Simulation summary

| compound | symmetry | functional | result |
|---|---|---|---|
| NaSr2 intermetallic | I4/mmm | r2SCAN | magnitude of C_Q(Sr) 0.935 MHz; highest ν_NQR(Sr) 0.156 MHz |
| C4H11AuBIN2 | P-1 | r²SCAN+rVV10 | conduction-band density-of-states effective mass 2.4 m_0; N_C (300 K) 9.1e+19 per cm³; energy separation to the next conduction band 0.31 eV; hole mass 0.53 m_0; valence band DOS mass 2.0 m_0; effective density of states for holes at T = 300 K 7e+19 per cm³ |
| nickel tin germanide Ni2SnGe | Pbcm | r2SCAN | D(E_F) 0.49 per eV per atom |
| La4Ni2Ag3 intermetallic | P2/m | r2SCAN | intraband plasma frequency 3.19 eV; RMS Fermi velocity 3.45 ×10⁵ m/s; bulk resistivity × electron mean free path 17.5 ×10⁻¹⁶ Ω m²; lowest plasma frequency ω_p 2.55 eV; Drude plasma energy (maximum over directions) 3.57 eV; ρ × λ (best axis) 13.9 ×10⁻¹⁶ Ω m² |
| sodium palladium rhodium sulfide Na3PdRh3S8 | R-3m | r²SCAN shifted to the HSE06 gap | calculated E_onset − E_g 0.04 eV; lowest photon energy with direct absorption coefficient α_dir ≥ 10 μm⁻¹ 1.84 eV; α_dir(589 nm) 11 per μm; ideal solar cell efficiency η (thickness L = 0.5 μm, direct absorption) 30.7 % |
| CaY3Pt4 intermetallic | Pm | r2SCAN | intraband plasma frequency 3.53 eV; RMS Fermi velocity 4.57 ×10⁵ m/s; bulk resistivity × electron mean free path 19.3 ×10⁻¹⁶ Ω m²; lowest plasma frequency ω_p 3.03 eV; Drude plasma energy (maximum over directions) 3.76 eV; ρ × λ (best axis) 17.2 ×10⁻¹⁶ Ω m² |
| titanium nickel carbide Ti4Ni2C | Fd-3m | r2SCAN | intraband plasma frequency 1.64 eV; RMS Fermi velocity 1.18 ×10⁵ m/s; bulk resistivity × electron mean free path 24.9 ×10⁻¹⁶ Ω m² |
| C18H16N2O | P-1 | r²SCAN+rVV10 | average Bader charge of C 0.16 e; average Bader charge of H 0.06 e; average Bader charge of O -1.19 e; average Bader charge of N -1.30 e |
| Zr5Ti5Sn6 intermetallic | Amm2 | r2SCAN | volume 20.6 Å³ per atom |
| In2SbP | P-4m2 | r²SCAN+rVV10 | K_0 56 GPa |
| cesium molybdenum bromide CsMoBr6 | C2/c | r²SCAN+U+rVV10 | K_0 15 GPa |
| zirconium platinum antimonide Zr3Pt3Sb4 | I-43d | r2SCAN | magnitude of C_Q(Sb) 199 MHz; highest ν_NQR(Sb) 59.6 MHz |
| LaTa2Ru3 intermetallic | P4/mmm | r2SCAN | D(E_F) 0.62 per eV per atom |
| AuZn13 intermetallic | C2/m | r2SCAN | real part of the dielectric function at 633 nm -26; imaginary part of the dielectric constant at a wavelength of 633 nm 41 |
| pyrite-type rhodium diselenide | Pa-3 | r2SCAN | intraband plasma frequency 4.01 eV; RMS Fermi velocity 4.02 ×10⁵ m/s; bulk resistivity × electron mean free path 12.9 ×10⁻¹⁶ Ω m² |
| PdZrTe2 | P21/c | r²SCAN+rVV10 | ρλ product along the least favorable axis 312 ×10⁻¹⁶ Ω m² |